Simulation summary

| Compound | Symmetry | System | Theory | Spacing of the Ta-Ta neighbours stretched most by the load at 12.5% strain in tension [angstrom] | Spacing of the Ta-Ta neighbours stretched most by the load at 15% strain in tension [angstrom] | Spacing of the Ta-Ta neighbours stretched most by the load at 16.5% strain in tension [angstrom] | Spacing of the Ta-Ta neighbours stretched most by the load at 17.5% strain in tension [angstrom] | Spacing of the Ta-Ta neighbours stretched most by the load at 18.1% strain in tension [angstrom] | Spacing of the Ta-Ta neighbours stretched most by the load at 18.8% strain in tension [angstrom] |
|---|---|---|---|---|---|---|---|---|---|
| Ta (tantalum) | Im3̄m | uniaxial tension along [100] superimposed on a constant hydrostatic pressure of 8 GPa, other stress components relaxed, stress and strain relative to the hydrostatic state | r²SCAN | 3.670 | 3.752 | 3.801 | 3.833 | 3.853 | 3.874 |